wurtzite AlN (P6₃mc), complex formed by a substitutional Zr impurity at the Al site and a N vacancy defect, charge +1, spin 1/2, about Cs symmetry, nucleus: Al with 4 N at 1.87 to 1.89 Å, 3.18 Å from the atom with the most spin, mean of 2 alike by PBEsol on HSE06 geometries => quadrupole coupling eQVzz/h of ²⁷Al -3.31 MHz, net spin on the atom (in its Voronoi cell) 0.004 electrons